Computed values

Compound  Symmetry  Case  Theory  Remark  Result
4H-carborundum  -  Ni_i center, 4H polytype, charge +1, 1 unpaired electron, no free-carrier scattering, 1e20 defects/cm³, averaged over directions  r2SCAN + T-matrix and Boltzmann transport  this method missed its lab check on dopants that give free carriers; the defect's scattering is probably a little low; leaves out scattering by the defect's spin or reorientation; rough, as its electronic state depends on the k-points  LTC at 300 K with a 20 nm boundary MFP 24.3 W/(m K); LTC at 300 K with a 100 nm boundary MFP 49.3 W/(m K); LTC at 300 K with a 1000 nm boundary MFP 79.4 W/(m K)
hexagonal vanadium aluminium carbide  No. 194  In_C center  optB86b-vdW on r2SCAN geometries  not checked against measurements  dissolution energy of In with bulk In and diamond as reference states 8.81 eV